Computed values

ZrB2 (P6/mmm), Fe migration by the vacancy mechanism, on Zr's site, paired with a vacancy of Zr, rich limits set by the pure elements or spontaneous vacancies, ignoring other compounds / optB86b-vdW on r2SCAN geometries (remark: the same calculation in r2SCAN missed its lab check; may not be converged with the cell's size; diffusion in real samples may be far faster) / activation energy of diffusion with equilibrium vacancies, Zr-rich: 9.98 eV / activation energy of diffusion with equilibrium vacancies, B-rich: 6.82 eV
Ni2Al3 (P-3m1), vacancy-mediated migration of Si, Ni-site species + V_Ni pair, chemical-potential range cut off by elemental precipitation or spontaneous vacancies, stability against other compounds not imposed / PBEsol on r2SCAN geometries (remark: the same calculation in r2SCAN missed its lab check; the whole cell distorts, so it may depend on the cell's size; an upper bound; diffusion in real samples may be far faster) / activation energy of diffusion with equilibrium vacancies, Ni-rich: 4.59 eV / activation energy of diffusion with equilibrium vacancies, Al-rich: 3.03 eV
RuSi (Pm-3m), vacancy-mediated migration of Mo, Ru-site species + V_Ru pair, chemical-potential range cut off by elemental precipitation or spontaneous vacancies, stability against other compounds not imposed / DFT (r2SCAN) (remark: this method missed its lab check; may not be converged with the cell's size; an upper bound; diffusion in real samples may be far faster) / activation energy of diffusion with equilibrium vacancies, Ru-rich: 4.74 eV / activation energy of diffusion with equilibrium vacancies, Si-rich: 4.47 eV
NiAl (Pm-3m), vacancy-mediated migration of vanadium, Al-site species + V_Al pair, chemical-potential range cut off by elemental precipitation or spontaneous vacancies, stability against other compounds not imposed / RPBE on r2SCAN geometries (remark: the same calculation in r2SCAN missed its lab check; diffusion in real samples may be far faster) / activation energy of diffusion with equilibrium vacancies, Ni-rich: 2.72 eV / activation energy of diffusion with equilibrium vacancies, Al-rich: 3.76 eV